- PtNiCo$_{2}$Si$_{4}$ (Pmm2), (1,1) superlattice: DFT-PBE (remark: doubtful) electronic density of states near the Fermi level (within about 0.4 eV) 0.454 states/eV per atom
- Ga$_{4}$N$_{2}$AsP (Pm), (1,1) superlattice: DFT-PBEsol electronic density of states near the Fermi level (within about 0.4 eV) 0.072 states/eV per atom